Simulation summary

[GGA-PBEsol] S at the interface of a Σ13 (510)[001] symmetric tilt bicrystal of fcc Cu, 1.02 at/nm² of solute (remark: the same calculation in r2SCAN missed its lab check): solute segregation energy from its most stable site in bulk Cu to the most favourable segregation site (negative for exothermic segregation) = -0.98 eV